When CrNi6Sb (space group P4/mmm) (uniaxial strain ∥ [110]: +1.6%) is calculated with r2SCAN, the near-Fermi-level density of states (DOS, window half-width ≈ 0.2 eV) is 0.941 states/eV per atom, the electron spin polarization in an energy window around EF is 35.50 % and the largest on-site spin moment is 2.624 μ_B.
When Sc6AlSn (space group P4/mmm) (+1.5% [001]/[100] shear strain) is calculated with r2SCAN, the mean distance to the closest neighbouring atom is 3.108 Å, the shortest bond length from Al to its first coordination sphere is 3.090 Å and the largest Al–ligand distance in the first coordination shell is 3.159 Å.
We ran HSE06 on LuSc3C3 (space group Cc) and found that its conduction-band effective mass is 0.24 m0.
When InGaAsSb (space group Pmmn) is calculated with HSE06 (remark: doubtful), the near-Fermi-level density of states (DOS, window half-width ≈ 0.2 eV) is 0.286 states/eV per atom.